Computed values

formula & space group & theory & result & measured \\
\hline
orthorhombic IrSiZr & Pnma, orthorhombic & r2SCAN & reflectance (450 nm) 46 %; reflectance (550 nm) 48 %; reflectance (633 nm) 51 %; reflectance (650 nm) 52 % & - \\
orthorhombic CdTe (cadmium(II) telluride) & Pnma, orthorhombic & r²SCAN+rVV10 & bulk over shear modulus 1.44; longitudinal sound speed 2.37 km/s; transverse sound speed 1.42 km/s; mean sound speed 1.57 km/s; Debye temperature 146 K; minimum lattice thermal conductivity 0.28 W/(m K) & CdTe (F-43m): Debye temperature = 158 K; CdTe (zincblende, F-43m): longitudinal speed of sound = 3.4 km/s (300 K), transverse speed of sound = 1.7 km/s (300 K) \\